formula; space group; system; method; formation enthalpy [eV]
D019 Ni₃Zr; No. 194; neutral nickel-site vacancy, Ni-rich; r2SCAN; 1.60